[r2SCAN-L] Ni6InSb [P-6m2]: mean atomic volume = 13 A^3/atom
[r2SCAN+D3(BJ)] Al2GaP3Ge3S3 [P31m, no. 157]: density = 3.353 g/cm³, average nearest-neighbor distance = 2.317 angstrom, lattice constant a = 6.250 angstrom, c-axis length = 7.768 angstrom, mean bond length at the Al site for 4-fold coordination = 2.335 angstrom, mean bond length at the Ga site for 4-fold coordination = 2.371 angstrom